Computed values

Compound & Symmetry & Theory & ΔHf [eV atom⁻¹] \\
\hline
Bi1 Li1 O3 & R-3c & DFT (PBE) & -1.2 \\